First-principles data

r²SCAN run on HfO₂, recoil event initiated on the hafnium sublattice, monoclinic baddeleyite, a < b < c, β = 99°, 7-fold coordinated by O, 192-atom cell at 0 K, recoil about 3° off [1̄00] and 46° from the nearest bond direction, path passing 0.9 Å from the O atom 3.4 Å ahead, single trajectory at 46.9 eV recoil energy (remark: not checked against measurements) finished: energy stored in the relaxed damage = 11.92 eV
PBEsol run on α-cristobalite SiO₂(101) with a single-silanol density of 4.9 nm⁻², band of the Si-O stretch of O bonded to Hf and Si (mixed with the Hf-O stretch of O bonded to Hf and Si; one mode per cell) at the reacting site after the step O-Hf(NEtMe)(OH)2* + H2O → O-Hf(OH)3* + HNEtMe (earlier: Hf(NEtMe)4 binds at O-H and loses NEtMe as HNEtMe, then H2O replaces the grafted group's NEtMe with OH, releasing HNEtMe (twice)), 1.6 nm² surface cell (remark: such values missed their lab check in r2SCAN+rVV10; the product may have lower forms) finished: harmonic wavenumber = 1025 cm-1
PBEsol on r2SCAN geometries run on hexagonal MoC (space group P6̄m2), Snᵢ migration (remark: not checked against measurements) finished: migration barrier (within the (001) plane) = 3.35 eV, upper bound on the migration barrier (in all three dimensions) = 4.81 eV, solution energy at the highest saddle (against bulk Sn) = 14.52 eV
RPBE at r2SCAN's lattice run on theta-Al₂O₃ (space group C2/m), Hᵢ-Si_Al pair, charge 0, C1 symmetry, local vibrational mode: the highest of 3, mainly a stretch of Si-H finished: harmonic wavenumber = 2192 cm-1
r2SCAN molecular dynamics run on Si(100)(2×1) with H–Si–Si–H dimers after replacement of H by I to a coverage of 5.1 × 10¹⁴ atoms/cm², recoil ejection of I from the surface, PKA: outermost I with 1 I–Si bond to the surface, E_PKA = 4.136 eV, direction: outward normal, cell: 1.18 nm², temperature: 0 K, one trajectory finished: greatest force pulling the I back = 2.00 eV/Å, rise of the I at the greatest force = 0.79 Å, angle of its flight from the normal (as the I comes clear) = 17 degrees, kinetic energy of its lateral motion (as the I comes clear) = 0.04 eV, kinetic energy of the slab (as the I comes clear) = 0.67 eV, largest displacement in the slab (as the I comes clear) = 0.33 Å
r²SCAN run on indium gallium oxide (amorphous, 3 In per 1 Ga), 10 non-hydroxyl O atoms (those within 4 Å of the defect) at interstitial H (charge -1; as a hydroxyl; nearest metals Ga at 2.3 Å, In at 2.4 Å, Ga at 2.6 Å, In at 2.6 Å and In at 3.4 Å) (remark: not checked against measurements; a learned potential made the glass; it may ionize in a larger cell; metals trap two of the electrons, and in HSE06 such forms are almost never as stable as charge +1; without the cell's charged background, about 0.2 eV higher per unit of positive charge) finished: mean initial-state O 1s binding-energy shift (relative to the same atoms without the defect) = -0.02 eV
HSE06 run on rutile MgF₂ (space group P4₂/mnm), Se_F center (remark: the carriers may be the host's own; a charge may not be stable; the host's gap may be too narrow; not checked against measurements) finished: transition level above valence band (+4/+3) = 0.98 eV, transition level below conduction band (+4/+3) = 8.49 eV
r2SCAN ΔSCF on HSE06 geometries run on SiO₂ on polar 4H-SiC surfaces, Si atom (bonded to 3 C at 1.82 to 1.83 Å; 2.1 Å from the defect's centre; 6.1 Å into the 4H-SiC from the interface at the C face (000-1) of 4H-SiC) at a C vacancy (charge +2; 6.4 Å into the 4H-SiC from the interface at the Si face (0001) of 4H-SiC) in a stack (remark: atoms' shifts narrowly missed their lab check; one small model of the interface; the frozen core made Si's shifts 12% too large in test molecules) finished: core-level Si 2p binding-energy shift (relative to the same atom without the defect) = 1.05 eV
r²SCAN run on ZnO (P63mc) with As on 6.25% of the Zn sites (2.6×10²¹ cm⁻³), periodic array of neutral dopants, at the undoped r2SCAN lattice, site symmetry m, no spin-orbit coupling (remark: the same calculation in HSE06 missed its lab check; the Fermi level is uncertain) finished: Fermi level above the valence band edge = 2.967 eV, rise of the absorption edge = 1.965 eV
r2SCAN+rVV10 run on Mg-Ti co-doped wurtzite Al₀.₆₇Sc₀.₃₃N with 4.17% Mg and 4.17% Ti on the cation sites, unstressed, one Al₂₈Sc₁₆Ti₂Mg₂N₄₈ SQS, +P to −P along the lowest unconstrained path located, 48 f.u. switched (remark: not checked against measurements) finished: switching barrier = 41.5 meV per formula unit
transition-state theory on RPBE with r2SCAN+rVV10's prefactor run on isolated Cu adatom on Ta(110) whose top layer contains Si at a fraction of 1/4 (remark: not checked against measurements; probably depends on the cell's size; the added element's arrangement is assumed; the prefactor is assumed, and may be tenfold off) finished: rate per path of exchange with a surface atom (25 °C) = 7200 s⁻¹, rate per path of exchange with a surface atom (100 °C) = 410000 s⁻¹, rate per path of exchange with a surface atom (250 °C) = 4.1e+07 s⁻¹, rate per path of exchange with a surface atom (400 °C) = 5.3e+08 s⁻¹
HSE06-D3(BJ)//r2SCAN+rVV10 run on otherwise adsorbate-free β2(2×4) GaAs(001), reaction PH3(g) + CH3* → PH2* + CH4(g) (exchange with a surface group; the molecule's H atom bonds to the surface group's C atom, and the rest of the molecule stays on the surface) at a surface Ga atom at the trench's edge, adjacent As-H group, surface supercell of 2.55 nm² (remark: not checked against measurements) finished: activation barrier (from the adsorbed state) = 1.39 eV, transition-state energy (relative to the separated reactants) = 0.43 eV, reverse barrier (from the adsorbed products) = 0.99 eV
PBEsol on HSE06 geometries run on wurtzite AlN (space group P63mc), Ca on Al's site next to Ca on Al's site, charge +1, spin 3/2, about C1 symmetry, nucleus: Al with 4 N at 1.85 to 1.90 Å, 3.54 Å from the atom with the most spin (remark: the ground state is unsure; the sign means little, as η is near 1) finished: quadrupole coupling eQVzz/h of ²⁷Al = 5.02 MHz
r²SCAN run on amorphous In-Ga oxide (In:Ga = 1:2), O atom (bonded to 2 In and 1 Ga; 3.77 Å from the defect) at an O vacancy (charge +2; the missing O was bonded to 2 Ga; nearest metals Ga at 2.2 Å, Ga at 2.7 Å, Ga at 2.9 Å, In at 3.4 Å and In at 3.5 Å) (remark: not checked against measurements; a learned potential made the glass; without the cell's charged background, about 0.2 eV higher per unit of positive charge; with the core hole its sign may differ) finished: initial-state O 1s binding-energy shift (relative to its element's mean in the defect-free film) = -0.13 eV, initial-state O 1s binding-energy shift (relative to the same atom without the defect) = 0.03 eV
r²SCAN run on amorphous multicomponent oxide with In, Ga and Zn cations in a mole ratio of 1:3:2, O atom (neighbours Ga at 1.79 Å (which has 4 O), Zn at 1.93 Å (5 O), In at 2.02 Å (4 O); 2.49 Å from the defect) at an O vacancy with one H 2.4 Å away (charge 0; as H on metal; the missing O was bonded to 2 In, 1 Ga and 1 Zn; the metals nearest to the vacant site are In at 2.0 Å, In at 2.1 Å, Ga at 2.2 Å, Zn at 2.5 Å and Zn at 3.6 Å) (remark: not checked against measurements; a learned potential made the glass; this form is never the stable one in HSE06) finished: isotropic ¹⁷O hyperfine coupling = -30.0 MHz, principal ¹⁷O hyperfine value (smallest in size) = -19.6 MHz, principal ¹⁷O hyperfine value (middle in size) = -19.7 MHz, principal ¹⁷O hyperfine value (largest in size) = -50.7 MHz
PBE0-D3(BJ)//ωB97X-D3(BJ) run on gas-phase dissociative ionization e⁻ + Ti(NMe2)3(OSiH3) → Ti(NMe2)3⁺ + SiH3O + 2 e⁻ (remark: not checked against measurements) finished: thermochemical threshold energy at 0 K = 10.82 eV
r²SCAN run on cubic Nb₃Al (space group Pm3̄n), freestanding 1.76-nm-thick (100)-oriented thin film, 13 atomic layers, both faces Al/Nb-terminated, 300 K, current along the more conductive in-plane <100> axis, by projection on atomic spheres (remark: magnetic here, unlike the bulk, perhaps spuriously; functionals differ widely on its moments) finished: share of the ballistic conductance (layer 7 from the top, Al/Nb) = 12.6 %, share of the ballistic conductance (layer 8 from the top, Nb) = 5.8 %, share of the ballistic conductance (layer 9 from the top, Al/Nb) = 10.8 %, share of the ballistic conductance (layer 10 from the top, Nb) = 5.7 %, share of the ballistic conductance (layer 11 from the top, Al/Nb) = 8.7 %, share of the ballistic conductance (layer 12 from the top, Nb) = 4.7 %
rev-vdW-DF2 run on conversion of the ring species cyclo[CH₂CHCHCHCHCHCHCH]* to cyclo[CCHCH₂CHCHCHCHCH]* with release of H* onto Rh(100) (remark: this method missed its lab check) finished: activation barrier from the adsorbed reactant = 0.68 eV
LAK with a full core hole on r2SCAN geometries run on underdense amorphous InGaZnO₄ of density 5.24 g/cm³, O atom (neighbours In at 2.07 Å (which has 5 O), In at 2.13 Å (6 O), In at 2.15 Å (5 O)), defect-free, melt-quenched sample 6, broadened by 1 eV, energy scale aligned to the experimental peak of ZnO (remark: not checked against measurements; a learned potential made the glass) finished: peak cross-section of the O K-edge absorption (1st of 4 peaks) = 0.95 Mb, peak cross-section of the O K-edge absorption (2nd of 4 peaks) = 0.67 Mb, peak cross-section of the O K-edge absorption (3rd of 4 peaks) = 0.59 Mb, peak cross-section of the O K-edge absorption (4th of 4 peaks) = 0.39 Mb
HSE06 run on alpha-BeO, Pb_Be center finished: distance from the Pb atom to its nearest neighbour, O (charge +2) = 1.98 Å, displacement of the Pb atom from the lattice site (charge +2) = 0.05 Å, distance from the Pb atom to its nearest neighbour, O (charge +1) = 2.07 Å, displacement of the Pb atom from the lattice site (charge +1) = 0.02 Å, distance from the Pb atom to its nearest neighbour, O (charge 0) = 2.16 Å, displacement of the Pb atom from the lattice site (charge 0) = 0.07 Å
r2SCAN molecular dynamics run on bare W(110) slab, one impact of a neutral 35 eV Ar atom, polar angle 0°, aim offset 0.1 Å from the middle of the largest open gap between the top atoms, incoming line 1.57 Å from W (top) and 1.73 Å from W (top), 0 K substrate (remark: one trajectory, not a mean) finished: greatest depth of the Ar (below the host's highest atom, negative above it) = 0.51 Å, closest approach of the projectile to any W atom = 1.70 Å, greatest recoil energy of any of the slab's W atoms = 6.70 eV
HSE06+rVV10 on r2SCAN+rVV10 geometries run on one gallium atom on an unsupported 1H-MoTe₂ monolayer with a pair of tellurium vacancies stacked directly above one another in the two faces (remark: not checked against measurements; leaving the opening costs more; at its deepest site the atom has taken the place of one Mo, which it pushed off) finished: barrier to pass through the sheet from its deepest site = 1.29 eV
LAK ΔSCF on r2SCAN geometries run on amorphous multicomponent oxide with In, Ga and Zn cations in a mole ratio of 3:1:2, metal with a share of the trapped electrons at interstitial H (charge -1; with two electrons trapped on metals) (remark: not checked against measurements; a learned potential made the glass; without the cell's charged background, about 0.2 eV higher per unit of positive charge; most sites may ionize in a larger cell; some sites aren't minima in HSE06; most sites include a lasting rearrangement of the glass; most sites are probably less stable than at charge +1) finished: core-level In 3d binding-energy shift (relative to its element's mean in the defect-free film, mean over 34 sites where that is In) = -0.45 eV, core-level In 3d binding-energy shift (relative to its element's mean in the defect-free film, lowest of 34 sites where that is In) = -1.18 eV, core-level In 3d binding-energy shift (relative to its element's mean in the defect-free film, highest of 34 sites where that is In) = 0.00 eV, core-level In 3d binding-energy shift (relative to its element's mean in the defect-free film, mean over the 16 sites where it's bonded to 4 O) = -0.40 eV, core-level In 3d binding-energy shift (relative to its element's mean in the defect-free film, mean over the 8 sites where it's bonded to 5 O) = -0.52 eV
HSE06 ΔSCF on r2SCAN+rVV10 geometries run on hydroxylated (111) surface of bixbyite-type Y₂O₃ with a bridging OH coverage of 3.1 nm⁻², C atom (in C2H5S; bonded to 3 H and C) of reacted EtSH (split into C2H5S (on Y) and H (on O)), adsorption density 0.52 nm⁻² (remark: not checked against measurements; other products may be lower) finished: core-level C 1s binding-energy shift (relative to C bonded to 3 H and C in gaseous EtSH) = -1.77 eV